Computed values

When Sr7CaPd2O12 (space group R32) is calculated with DFT (r2SCAN), the phonon cutoff frequency is 585 cm^-1, the highest Γ-point LO phonon wavenumber is 585 cm^-1, the DOS-weighted average phonon frequency ωav is 287 cm^-1, the Debye temperature from the first moment of the phonon density of states is 551 K, the max. phononic bandgap width is 10 cm^-1 and the ZPE is 53.4 meV/atom. When Na6O(SO4)2 (space group Fm-3m, No. 225) is calculated with DFT (r2SCAN), the E_form is -1.87 eV/atom. When Cs2AgPbF6 (space group Fm-3m, No. 225) is calculated with DFT (r2SCAN) (remark: without LO-TO splitting), the highest Γ-point phonon frequency is 313 cm^-1. When Ba3Ti2O7 (space group I4/mmm) is calculated with DFT (r2SCAN) (remark: has imaginary modes), the ion-clamped dielectric constant is 5.15, the optical index n is 2.27, the optical anisotropy Δn is 0.057, the sub-bandgap reflectance is 0.151, the high-frequency polarizability α∞ is 23.7 Å³ per formula unit and the wavenumber of the highest-lying longitudinal polar phonon is 643 cm^-1.